Within r²SCAN, a (101̄0) slab of hexagonal GdPdTl (space group P6̄2m) (20.0 Å slab) is found to have a density of states within about 0.2 eV of the Fermi level of 0.632 states/eV per atom, a spin polarisation near the Fermi level of -1.78 % and a largest spin moment on one atom of 7.250 μB. A neutral Sr antisite on the La site (Sr_{La}) in trigonal SrLaCu₂As₂ (space group P3̄m1) (24-atom simulation cell, with respect to the elemental phases) was studied in optPBE-vdW (remark: doubtful: it includes the strain energy of another functional's geometry), where its formation energy equals 0.54 eV. A neutral Ge vacancy (V_{Ge}) in orthorhombic Si₄C₃Ge (space group Pmc2₁) (32-atom simulation cell, with respect to the elemental phases) was studied in r²SCAN+D3(BJ), where its formation energy equals 3.14 eV. tetragonal Ta₂MoZn (space group P4/mmm) was studied in optB88-vdW, where its density of states within about 0.4 eV of the Fermi level equals 0.504 states/eV per atom. A (100) slab of tetragonal CsCo₂S₂ (space group I4/mmm) (3.7 Å slab) was studied in PBEsol, where its work function equals 4.16 eV. A neutral N vacancy (V_{N}) (site 1 of 2) in monoclinic CaLaN₄ (space group C2) (24-atom simulation cell, with respect to the elemental phases) was studied in r²SCAN+SOC (remark: doubtful: it includes the strain energy of another functional's geometry), where its formation energy equals 0.09 eV. A (010) slab of orthorhombic ordered Cs₀.₅K₀.₅C (space group Pnma) (8.8 Å slab) was studied in r²SCAN+SOC (remark: doubtful: it includes the strain energy of another functional's geometry), where its surface energy equals 0.30 J/m². rhombohedral ordered GeSe₀.₅Te₀.₅ (space group R3m) was studied in MGGAC, where its mean electron effective mass equals 0.23 electron masses. A neutral Zn vacancy (V_{Zn}) in trigonal Hf₂CuZn₆ (space group P3̄m1) (27-atom simulation cell, with respect to the elemental phases) was studied in r²SCAN+SOC (remark: doubtful: it includes the strain energy of another functional's geometry), where its formation energy equals 1.05 eV. Within HSE06, the (010) surface of Ti2W (space group P21/m) (8.9 Å film) is found to have a density of states within about 0.2 eV of the Fermi level of 0.752 states/eV per atom. Co substituting for Ni in NiZnAs (space group F-43m) (1 in 8) was studied in HSE06, where its density of states within about 0.4 eV of the Fermi level equals 0.356 states/eV per atom. monoclinic ordered Hf₀.₅Zr₃Ti₂.₅FeSe₂ (space group Cm) was studied in r²SCAN, where its density of states within about 0.4 eV of the Fermi level equals 0.719 states/eV per atom and its energy of mixing from Hf3Zr3FeSe2 and Zr3Ti3FeSe2 in the P31m structure equals 13.42 meV/atom. Within r²SCAN, a (010) slab of orthorhombic Ag₂AsSe₃ (space group Imm2) (6.0 Å slab) is found to have a surface energy of 0.23 J/m². A (100) slab of tetragonal Gd₂Au₂Sn (space group P4/mbm) (3.9 Å slab) was studied in HSE06, where its spin polarisation near the Fermi level equals 16.33 % and its largest spin moment on one atom equals 7.215 μB. tetragonal RbK₂H₂F (space group I4/mmm) was studied in HSE06, where its calculated band gap equals 4.88 eV. A (112̄0) slab of rhombohedral ordered BaS₀.₂₅Se₀.₇₅ (space group R3̄m) (4.6 Å slab) was studied in PBEsol, where its ionization potential equals 4.18 eV.